Computed values

r2SCAN run on Zr3C2 (space group Fddd) finished: states at the Fermi level per eV per atom of its element (Zr 4d) = 0.40, states at the Fermi level per eV per atom of its element (C 2p) = 0.065
r2SCAN run on orthorhombic AlIr2Zr2 (space group Immm) finished: unscreened plasma energy of free electrons = 4.41 eV, least unscreened plasma energy over polarisations = 3.30 eV, lowest plasmon = 14.28 eV, sunlight absorbed by an opaque piece = 45 %, daylight through a 10 nm film = 36 %, width of hyperbolic range = 0.00 eV
r2SCAN run on YPt7Ge2 (space group I4/mmm) finished: colour CIELAB (L*) = 79, colour CIELAB (a*) = 2, colour CIELAB (b*) = -2, colour CIELAB (C*) = 3
r2SCAN run on orthorhombic Al2Ba3Ge2 (space group Immm) finished: shear modulus = 22.6 GPa, Young's modulus = 56.2 GPa, Poisson ratio = 0.24, density = 4.51 g/cm³, hydrostatic bulk modulus = 36.0 GPa, universal anisotropy index = 0.69
r2SCAN run on tetragonal SnPd6Hf (space group P4/mmm) finished: plasma frequency = 3.24 eV, rms Fermi velocity = 5.83 ×10⁵ m/s, resistivity times mean free path = 28.3 ×10⁻¹⁶ Ω m², lowest plasma frequency = 3.03 eV, highest plasma frequency = 3.34 eV, resistivity times mean free path along best axis = 26.5 ×10⁻¹⁶ Ω m²
r2SCAN run on Ti5Mo (space group P-1) finished: elastic constant (C45) = -2.4 GPa, elastic constant (C46) = 1.8 GPa, elastic constant (C56) = 4.4 GPa
r2SCAN+U run on huntite-type samarium iron borate finished: mean Bader basin volume (Sm) = 15.4 Å³, mean Bader basin volume (Fe) = 7.6 Å³, mean Bader basin volume (B) = 1.5 Å³, mean Bader basin volume (O) = 13.2 Å³
r2SCAN run on hexagonal IrFe3Sc2 (space group P63/mmc) finished: shear modulus = 73.9 GPa, Young's modulus = 186 GPa, Poisson ratio = 0.26, density = 8.19 g/cm³, hydrostatic bulk modulus = 128 GPa, universal anisotropy index = 0.05
r2SCAN+rVV10 run on FrBiHgTe3 (space group Cmcm) finished: mean Bader basin volume (Fr) = 43.4 Å³, mean Bader basin volume (Bi) = 25.9 Å³, mean Bader basin volume (Hg) = 26.8 Å³, mean Bader basin volume (Te) = 44.2 Å³
r2SCAN+rVV10 run on cubic In4As3P (space group P-43m) finished: electrons per atom (filled shells, In 5s) = 1.0, band centre from the valence band top (filled shells, In 5s) = -5.92 eV, electrons per atom (filled shells, In 5p) = 1.7, electrons per atom (filled shells, As 4s) = 1.5, band centre from the valence band top (filled shells, As 4s) = -10.60 eV, electrons per atom (filled shells, As 4p) = 3.8
r2SCAN+rVV10 run on triclinic C12H14ClN5O4 (space group P-1) finished: electrons per atom (filled shells, N 2p) = 3.6, band centre from the valence band top (filled shells, N 2p) = -4.66 eV, electrons per atom (filled shells, Cl 3p) = 5.0, band centre from the valence band top (filled shells, Cl 3p) = -3.75 eV
r2SCAN run on hexagonal zinc monoselenide (space group P63mc) finished: gap slope with pressure = 65.8 meV/GPa, calculated gap slope with log volume = -4.29 eV, calculated least direct gap slope with log volume = -4.29 eV, hydrostatic bulk modulus = 65.2 GPa [expt.: ZnSe (F-43m): bulk modulus 61.8 GPa; ZnSe (zincblende, F-43m): pressure slope of the gap 70 meV/GPa (direct gap)]
r2SCAN run on orthorhombic ZnNi2Sc2 (space group Immm) finished: absorption of a small sphere in water (400 to 700 nm) = 16 μm²/μm³, absorption of a small sphere in water (700 to 1350 nm) = 5.9 μm²/μm³
r2SCAN run on tetragonal AgYCa2 (space group P4mm) finished: site moments (Y) = 0.10 μB
r2SCAN+rVV10 run on rhombohedral NpLa3Cs4S8 (space group R-3m) finished: net moment = 0.25 μB per atom
r2SCAN run on orthorhombic SnAgGeS4 (space group Imma) finished: mean Bader charge (Ag) = 0.47 e, mean Bader charge (Sn) = 1.68 e, mean Bader charge (Ge) = 1.11 e, mean Bader charge (S) = -0.82 e